DFT results

Q: What does MACE-MPA-0 (machine-learned potential) give for In6PAs5 [P3m1, No. 156]?
A: The lowest optical phonon at the zone centre (negative if imaginary) is 26.82 cm⁻¹.

Task: estimate the PET-OMAD-S (machine-learned potential) result for ordered CoGe0.25Si0.75 [R3, No. 146] (under 1.5 GPa).
Answer: lowest optical phonon at the zone centre (negative if imaginary) 175.4 cm⁻¹

Task: estimate the PET-OMat-S (machine-learned potential) result for Hf2Zr3NbN6 [P3m1] (remark: without LO-TO splitting).
Answer: highest zone-center phonon frequency 633 cm-1

Q: What does SevenNet-l3i5 (machine-learned potential) give for CsVBr3 [P6_3/mmc, No. 194] (remark: not the ground state; without LO-TO splitting)?
A: The highest zone-center phonon frequency is 211 cm-1.

Q: What does DFT-r2SCAN give for FeF2 [P4_2/mnm, No. 136]?
A: The shear modulus (Hill average) is 34.74 GPa, the Young's modulus (Hill average) is 94.51 GPa, the largest spin moment on one atom is 3.683 μB, the Poisson's ratio (Hill average) is 0.360 and the longitudinal speed of sound in a polycrystal is 6.057 km/s.
In experiments on it, the ordered moment is 4 μB (for Fe, 23 K).

Q: What does DFT-PBEsol give for Ba2Sn3 [Immm] (-0.8% biaxial strain in the (010) plane)?
A: The lattice constant a is 4.994 Å, the lattice constant b is 6.582 Å, the lattice constant c is 10.42 Å, the density is 6.117 g/cm³, the mean distance to the nearest neighbour is 3.244 Å and the shortest distance from Ba to its first shell of neighbours is 3.558 Å.

Task: estimate the optB88-vdW result for Sn7Si5 [C2].
Answer: formation energy 0.1 eV/atom

Task: estimate the DFT-PBEsol result for C [Fd-3m] (-2% biaxial strain in the (001) plane).
Answer: energy relative to the unstrained cell 17.40 meV/atom and mean in-plane stress, positive in tension -25.25 GPa